Simulation summary

Bi2NiO6 (space group P42/mnm), start: HSE06; spin-polarised G₀W₀@HSE06; margin from the conduction edge up to the lowest empty d level by G0W0 from HSE06 4.81 eV
Na3Mn2SbO6 (space group C2/m), start: HSE06; spin-polarised G₀W₀@HSE06; margin from the conduction edge up to the lowest empty d level by G0W0 from HSE06 3.60 eV
V3Si2O8 (space group Cmce), start: HSE06; spin-polarised G₀W₀@HSE06; margin from the conduction edge up to the lowest empty d level by G0W0 from HSE06 0.00 eV
wolframite-type MnMoO4 (space group P2/c), start: HSE06; spin-polarised G₀W₀@HSE06; margin from the conduction edge up to the lowest empty d level by G0W0 from HSE06 0.00 eV
Magnéli phase V4O7, start: HSE06; spin-polarised G₀W₀@HSE06; margin from the conduction edge up to the lowest empty d level by G0W0 from HSE06 0.00 eV